First-principles data

## tetragonal Ni3Al2Si (#123)
DFT (PBEsol) results
DOS within ~0.2 eV of EF: 0.336 states/eV per atom
Hill-averaged shear modulus GH: 73.47 GPa
Young's modulus E in the Hill approximation: 194.5 GPa
elastic stiffness constant C11: 233.2 GPa
elastic stiffness constant C12: 162.2 GPa
elastic stiffness constant C13: 158.3 GPa

## tetragonal Ru2Si3 (#139)
PBEsol+SOC results
DOS within ~0.2 eV of EF: 0.772 states/eV per atom
highest spin magnetic moment among all atomic sites: 0.316 μB
maximum magnitude of the site-projected orbital moment: 0.006 μB

## A15 V3Ge (#223)
HSE06 hybrid DFT results
DOS within ~0.2 eV of EF: 0.992 states/eV per atom

## TiCu2Al (P4/mmm)
DFT (PBEsol) results
DOS within ~0.2 eV of EF: 0.834 states/eV per atom
mean carrier speed at the Fermi energy: 3.227 10⁵ m/s

## rhombohedral Ta2C (#166), lattice fixed to that of Hf2C
AM05 results
DOS within ~0.2 eV of EF: 0.648 states/eV per atom
mean carrier speed at the Fermi energy: 2.906 10⁵ m/s

## HfTaNb (I4mm)
r²SCAN-L results
DOS within ~0.2 eV of EF: 1.410 states/eV per atom
mean carrier speed at the Fermi energy: 3.614 10⁵ m/s

## Cd2SeTe (P4/mmm)
DFT (PBEsol) results
DOS within ~0.2 eV of EF: 0.371 states/eV per atom
mean carrier speed at the Fermi energy: 4.758 10⁵ m/s

## Cu3PSe4 (P-43m)
AM05+SOC results
DOS within ~0.2 eV of EF: 0.359 states/eV per atom

## orthorhombic AuPt (#59)
DFT-LDA results
DOS within ~0.2 eV of EF: 0.977 states/eV per atom
mean carrier speed at the Fermi energy: 3.630 10⁵ m/s

## monoclinic MoRu2 (#15)
DFT (PBEsol) results
DOS within ~0.2 eV of EF: 0.828 states/eV per atom
Drude ħω_p (rms average over x, y and z): 5.787 eV
(ρλ)_avg over directions: 7.450 10⁻¹⁶ Ω m²

## CsCl-type CoFe
r²SCAN+SOC results
DOS within ~0.2 eV of EF: 0.364 states/eV per atom
highest spin magnetic moment among all atomic sites: 3.041 μB
maximum magnitude of the site-projected orbital moment: 0.061 μB
observed: ordered moment = 2.9 μB (for Fe)

## trigonal TiNbNi2Zn2 (#164), -1% [1-100] uniaxial strain
r²SCAN+rVV10 results
DOS within ~0.2 eV of EF: 0.411 states/eV per atom
strain energy Es: 1.086 meV atom⁻¹
uniaxial stress (+ tensile, − compressive): -2.570 GPa

## cubic Hf4C (#221)
MS-PBEl results
remark: doubtful
DOS within ~0.2 eV of EF: 1.186 states/eV per atom

## monoclinic MgRuPb2O6 (#12)
DFT-LDA results
DOS within ~0.2 eV of EF: 0.542 states/eV per atom
highest spin magnetic moment among all atomic sites: 0.004 μB

## cubic Y6InBiO2 (#225), +1% strain along [110], no Poisson relaxation
DFT-LDA results
DOS within ~0.2 eV of EF: 0.862 states/eV per atom
strain energy Es: 0.975 meV atom⁻¹
uniaxial stress (+ tensile, − compressive): 1.367 GPa

## Ta2W3Ti4 (P-3m1)
LAK results
remark: doubtful
DOS within ~0.2 eV of EF: 1.485 states/eV per atom

## HfV2C2N (P3m1)
r²SCAN-L results
DOS within ~0.2 eV of EF: 0.383 states/eV per atom

## orthorhombic TiNiSi2 (#31)
MS-PBEl results
DOS within ~0.2 eV of EF: 0.338 states/eV per atom

## cubic ordered Hf0.75Ti0.25C (#221)
MS-PBEl results
DOS within ~0.2 eV of EF: 0.122 states/eV per atom

## rhombohedral In4AlN2Sb3 (#160)
DFT-LDA results
remark: doubtful
DOS within ~0.2 eV of EF: 0.233 states/eV per atom

## LaCoC2 (Amm2)
BEEF-vdW results
DOS within ~0.2 eV of EF: 0.393 states/eV per atom
mean carrier speed at the Fermi energy: 1.949 10⁵ m/s
Drude ħω_p (rms average over x, y and z): 1.737 eV
(ρλ)_avg over directions: 35.23 10⁻¹⁶ Ω m²

## trigonal In2Ga2NAs3 (#156)
HSE06 hybrid DFT results
DOS within ~0.2 eV of EF: 0.085 states/eV per atom

## orthorhombic WPt (#51), lattice fixed to that of VPt
HSE06 hybrid DFT results
remark: doubtful: the average over energy may be far from the value at the Fermi level itself, and can even change the other way
DOS within ~0.2 eV of EF: 0.367 states/eV per atom

## WOBr3 (C2/m)
vdW-DF-cx results
DOS within ~0.2 eV of EF: 0.979 states/eV per atom

## hexagonal ordered Ti0.75Zr0.25C (#187), lattice fixed to that of Hf3ZrC4
rVV10 results
DOS within ~0.2 eV of EF: 0.237 states/eV per atom

## hexagonal Lu4SnC2Bi (#187), lattice fixed to that of Lu4SnC2Sb
r2SCAN meta-GGA results
DOS within ~0.2 eV of EF: 0.298 states/eV per atom

## RhNiAl2 (Cm)
optB88-vdW results
DOS within ~0.2 eV of EF: 0.404 states/eV per atom
mean carrier speed at the Fermi energy: 4.774 10⁵ m/s

## orthorhombic MgZr3Pt2AuAl2 (#38)
r²SCAN+SOC results
DOS within ~0.2 eV of EF: 0.344 states/eV per atom

## LaSc3S4 (Pm-3m), +1.5% biaxial strain in the (001) plane
SCAN+rVV10 results
DOS within ~0.2 eV of EF: 0.577 states/eV per atom
strain energy Es: 4.650 meV atom⁻¹
average in-plane stress (tensile positive): 3.412 GPa

## tetragonal TaZrCrRu (#99)
OFR2 results
DOS within ~0.2 eV of EF: 0.593 states/eV per atom
mean carrier speed at the Fermi energy: 4.429 10⁵ m/s
degree of spin polarisation around EF: -40.90 %
highest spin magnetic moment among all atomic sites: 0.863 μB

## trigonal La3In2Al (#164)
DFT (PBEsol) results
DOS within ~0.2 eV of EF: 0.540 states/eV per atom
Hill-averaged shear modulus GH: 24.19 GPa
Young's modulus E in the Hill approximation: 63.22 GPa
elastic stiffness constant C11: 101.8 GPa
elastic stiffness constant C12: 36.69 GPa
elastic stiffness constant C13: 25.08 GPa

## orthorhombic AlWO4 (#65)
DFT-LDA results
DOS within ~0.2 eV of EF: 0.217 states/eV per atom